Simulation summary

Within optB88-vdW//rev-vdW-DF2, the SiH3/MoSi2(110) adlayer (tetragonal, Mo/Si-terminated substrate) (1.25 nm² surface supercell) (remark: not checked against measurements) is found to have a mean formation energy per adsorbate at 0.8 per nm², against SiH4(g) and H2(g) of -0.94 eV, a mean formation energy per adsorbate at 2.4 per nm², against SiH4(g) and H2(g) of -0.93 eV, a mean formation energy per adsorbate at 3.2 per nm², against SiH4(g) and H2(g) of -0.94 eV, a mean formation energy per adsorbate at 4.0 per nm², against SiH4(g) and H2(g) of -0.95 eV, a mean formation energy per adsorbate at 4.8 per nm², against SiH4(g) and H2(g) of -0.90 eV and a mean formation energy per adsorbate at 5.6 per nm², against SiH4(g) and H2(g) of -0.87 eV.
Within r2SCAN+rVV10//rev-vdW-DF2, H adatom layer on the (321) face of molybdenum (1.11 nm² surface supercell) is found to have an E_form per adsorbate (mean, 16.2 nm⁻², H2(g) reference) of -0.76 eV, an E_form per adsorbate (mean, 21.6 nm⁻², H2(g) reference) of -0.62 eV and an E_form per adsorbate (mean, 23.4 nm⁻², H2(g) reference) of -0.55 eV.
an adlayer of HCOO on Ru(10-15) (1.35 nm² cell) was studied in optB88-vdW//rev-vdW-DF2, where its average formation energy per adsorbate at a coverage of 0.7 nm⁻², relative to gas-phase H2O, CH4 and H2 equals -0.08 eV, its average formation energy per adsorbate at a coverage of 3.0 nm⁻², relative to gas-phase H2O, CH4 and H2 equals 0.03 eV, its average formation energy per adsorbate at a coverage of 4.4 nm⁻², relative to gas-phase H2O, CH4 and H2 equals 0.12 eV, its average formation energy per adsorbate at a coverage of 5.9 nm⁻², relative to gas-phase H2O, CH4 and H2 equals 0.21 eV, its average formation energy per adsorbate at a coverage of 6.6 nm⁻², relative to gas-phase H2O, CH4 and H2 equals 0.36 eV and its average formation energy per adsorbate at a coverage of 7.4 nm⁻², relative to gas-phase H2O, CH4 and H2 equals 0.49 eV.